| Formula | Symmetry | System | Theory | Electronic density of states near the Fermi level (within about 0.2 eV) [states/eV per atom] |
|---|---|---|---|---|
| hexagonal Hf$_{6}$CuAs$_{2}$ | P$\bar{6}$2m | (10$\bar{1}$0) face, slab thickness = 19.0 Å | hybrid DFT (HSE06) | 0.592 |
| tetragonal Y$_{5}$Sc$_{4}$In$_{4}$ | I4/m | (101) face, slab thickness = 4.4 Å | r²SCAN+D3(BJ) | 0.809 |
| BaPt$_{2}$Ga$_{2}$ | - | (100) film, t ≈ 9 Å, outermost Ga atoms replaced with In | DFT (PBEsol) | 0.501 |
| tetragonal LaIr$_{2}$GaGe | P4/nmm | (100) face, slab thickness = 10.5 Å | DFT (r2SCAN) | 0.559 |